We ran DFT (LDA) on a CuInP2S6-type monolayer of CuBiP2S6 in its polar form (the polar form is taken with its dipole pointing up, in an applied vertical field D/ε0, positive upward, atoms held fixed, steps are vacuum above minus below, without the applied field's own drop) (remark: not checked against measurements) and found that its electrostatic potential step at 2 V/nm is 1322.9 mV.